- zinc-blende indium monophosphide(110) slab, film thickness 4.2 Å: PBE+D3(BJ) (remark: doubtful: it includes the strain energy of another functional's geometry) surface energy 0.66 J/m² [observed: surface energy = 0.86 J/m² (single crystal, (110) face, indentation bend fracture)]